Computed values

## CH3CH2I* → CH2CH2I* + H* on Ru(0001) already carrying 9.8 × 10¹⁴ O adatoms/cm², slab area 1.02 × 10⁻¹⁴ cm² per cell
harmonic transition-state theory on rev-vdW-DF2 results
remark: this method missed its lab check on clean surfaces' barriers; the barrier may be too high, as the path starts above the reactants' lowest state; any barrier to entering the layer is left out
log10(sr) at 300 °C, with sr the reactive sticking coefficient without blocking by the layer: -4.0